## LaSrNO (R3m, #160)
SCAN+rVV10 results
cell volume per atom: 18.0 A^3/atom

## RuFe2Nb9 (C2/m, #12), +2% biaxial strain in the (001) plane
HSE06 results
calculated energy gap: 0.00 eV